Calculated properties

At the r2SCAN meta-GGA level, a freestanding sheet of SnGeBi<sub>4</sub>Te<sub>8</sub> (remark: doubtful) shows an electron affinity (EA) of 5.0 eV.
According to DFT (PBEsol), a freestanding sheet of HfPtS<sub>2</sub>Se<sub>2</sub> has an electron affinity (EA) of 5.0 eV.